DFT results

When Rb3BrCl2 (space group Immm, no. 71) is calculated with r2SCAN meta-GGA, the r2SCAN-calculated gap in the absence of spin-orbit effects is 5.24 eV.